First-principles data

## Nb at the Σ17 (530)[001] symmetric tilt grain boundary in bcc Mo, substituting for Mo 3.0 Å from the boundary plane, one solute atom per 0.87 nm²
r²SCAN results
remark: this method missed its lab check
segregation energy from a substitutional site in bulk Mo (negative if bound): -0.02 eV